Crystal & Space group & Case & Method & Remark & Result \\
\hline
Sr₂SnO₄ & P4₂/ncm & Pb on the Sn site (PbSn), sublattice concentration 1/4 & SevenNet-l3i5+D3(BJ) (machine-learned potential) & - & substitutional energy 2.9 eV \\
V₂SnPtS₇Te & Cm & - & GGA-PBEsol & - & net magnetic moment μ 0.1 Bohr magnetons per atom \\
Ir₂CoZn & R3m & (112̄0) face, 5.4 Å thick film & GGA-PBEsol & - & electronic DOS in a window of about ±0.2 eV centered on the Fermi energy 1.190 states/eV per atom; spin polarization around the Fermi energy -15.66 %; maximum atom-resolved spin moment 1.827 μB \\
MgNi₂IrO₆ & R3 & Co on the Ni site (CoNi) (site 1 of 2), sublattice concentration 1/8 & GGA-PBEsol & - & electronic DOS in a window of about ±0.4 eV centered on the Fermi energy 0.582 states/eV per atom; spin polarization around the Fermi energy 21.43 %; total magnetic moment per cell 3.006 μB; maximum atom-resolved spin moment 0.663 μB \\
Ca5Mg & P-6m2 & neutral Mg-on-Ca antisite (site 2 of 3), 24-atom cell, Mg-rich & SevenNet-l3i5 (machine-learned potential) & - & defect formation enthalpy ΔH_f -0.4 eV \\
SrTl & - & thin (110)-oriented layer, approximately 8 Å thick, with Mg on the outermost Sr sites & WC & doubtful & electronic DOS in a window of about ±0.2 eV centered on the Fermi energy 0.711 states/eV per atom \\
Hf₆IrSb₂ & P31m & Pb on the Sb site (PbSb), sublattice concentration 1/6 & SevenNet-0 (machine-learned potential) & - & substitutional energy 1.1 eV \\
Sc3Ru2Ir & P-3m1 & - & GGA-PBEsol & - & C33 251.6 GPa; C44 80.93 GPa; VRH Poisson's ratio 0.310; longitudinal acoustic velocity (polycrystalline average) 5.349 km s⁻¹; isotropic aggregate V_S 2.804 km s⁻¹; Debye temperature from elastic constants 371.1 K \\
Li₃SbS₃ & R3̄ & Si on the Sb site (SiSb), sublattice concentration 1/4 & AM05 & - & total magnetic moment per cell 1 μB; maximum atom-resolved spin moment 0.204 μB \\
thortveitite-type In₂Ge₂O₇ & C2/m & Cd on the Ge site (CdGe), sublattice concentration 1/6 & r²SCAN & - & total magnetic moment per cell 2 μB; maximum atom-resolved spin moment 0.729 μB \\
Nb₃VGa₂C₂ & P3m1 & (112̄0) face, 7.7 Å thick film & mBEEF & - & electronic DOS in a window of about ±0.2 eV centered on the Fermi energy 0.664 states/eV per atom \\
TiMnFePt & F4̄3m & - & optPBE-vdW & - & electronic DOS in a window of about ±0.2 eV centered on the Fermi energy 0.494 states/eV per atom; average electron speed at the Fermi level 2.992 10⁵ m/s; spin polarization around the Fermi energy 33.70 %; maximum atom-resolved spin moment 3.292 μB \\
Pt₆Zn₈Al & R3̄ & neutral H interstitial (Hᵢ), periodic cell with 30 atoms & LDA & - & electronic DOS in a window of about ±0.4 eV centered on the Fermi energy 0.358 states/eV per atom \\
Mg₃ZnO₄ & Cm & (010) face, 8.2 Å thick film & HISS & - & ionization energy 7.2 eV \\
K₂MgGeS₄ & I4̄2m & (100) face, 11.4 Å thick film & HSE & - & E_vac − E_CBM 2.7 eV \\
Mg₂SnZnO₄ & Pmm2 & Cu on the Zn site (CuZn), sublattice concentration 1/4 & HSE06+D3(BJ) & - & theoretical energy gap between occupied and unoccupied states 0.679 eV; total magnetic moment per cell 1 μB; maximum atom-resolved spin moment 0.689 μB \\
Y2Te3 & Fddd & (100) surface, 8.6 Å film & r²SCAN & - & E_surf 0.7 J m⁻² \\
InGa₂B₂As₅ & R3m & - & r2SCAN+D4 & - & theoretical energy gap between occupied and unoccupied states 0.000 eV \\
Co3PdNi2 & P-6m2 & neutral Co vacancy (next to 6 Co, 3 Ni and 3 Pd), 54-atom cell & BEEF-vdW & - & electronic DOS in a window of about ±0.4 eV centered on the Fermi energy 1.168 states/eV per atom; spin polarization around the Fermi energy -72.93 %; maximum atom-resolved spin moment 1.823 μB \\
tetragonal scheelite BiVO₄ & - & Ir on the vanadium site (Ir_V), sublattice concentration 1/4 & GGA-PBEsol & doubtful: the moment doesn't fit the electron count, so bands are partly filled on this k-mesh & total magnetic moment per cell 0.667 μB; maximum atom-resolved spin moment 0.268 μB \\
MgZn₃S₄ & Cm & (010) face, 5.8 Å thick film & HSE & - & E_vac − E_CBM 2.9 eV \\
Ti₂TaMn₃ & P4/mmm & (110) face, 4.2 Å thick film & WC & doubtful: the cells may be in different spin or electronic states, so their differences needn't come from the stated change & electron work function 3.7 eV \\
perovskite CaCrO₃ & - & (001) face, 10.5 Å thick film & optPBE-vdW & not the ground state; doubtful: it includes the strain energy of another functional's geometry & E_surf 1.2 J m⁻² \\
SnSi₅C₄Ge₂ & Pmm2 & neutral Ge on the Sn site (GeSn), periodic cell with 48 atoms & HSE & - & electronic DOS in a window of about ±0.4 eV centered on the Fermi energy 0.080 states/eV per atom \\
Y6ScGaN8 & R-3m & neutral Li interstitial, 48-atom cell, from the pure elements & r²SCAN & - & defect formation enthalpy ΔH_f 1.5 eV \\
BaTi₂AlO₆ & Cm & neutral Ti vacancy defect (VTi) (6-fold site), periodic cell with 30 atoms & r²SCAN & doubtful: the cell, or its vacuum, may be too small for this result & theoretical largest energy gap near the Fermi level 1.412 eV; theoretical energy gap between occupied and unoccupied states 1.412 eV \\
RuNiSi & P3m1 & - & HSE & - & electronic DOS in a window of about ±0.4 eV centered on the Fermi energy 0.400 states/eV per atom \\
MgSc₂InN & P4/mmm & - & WC & - & electronic DOS in a window of about ±0.4 eV centered on the Fermi energy 0.284 states/eV per atom \\
Cd₂GeAs₄ & Pnma & vanadium on the Cd site, sublattice concentration 1/8 & MGGAC & - & total magnetic moment per cell 2.985 μB; maximum atom-resolved spin moment 2.532 μB \\
W₃SeS₄Te & Cm & - & GFN1-xTB (tight binding) & doubtful: it relaxed to a cell whose proportions differ from the given one's by over 8% & theoretical bandgap 1.3 eV \\
Y₂Ni₆B & - & thin (111)-oriented layer, ≈9-Å-thick layer with the outermost Y substituted by Er, indices in the ordered crystal's lattice basis & GGA-PBEsol & - & electronic DOS in a window of about ±0.2 eV centered on the Fermi energy 1.109 states/eV per atom; spin polarization around the Fermi energy -67.47 %; maximum atom-resolved spin moment 2.582 μB \\
HfZr₃CN₃ & P4mm & (110) face, 6.9 Å thick film & PET-OMat-S (machine-learned potential) & - & E_surf 1.3 J m⁻² \\